DFT-PBEsol gives a BeNi(110) slab [Pm-3m] (5.5 Å thick layer) a N(E) within ~0.2 eV of E_F of 0.425 states/eV per atom.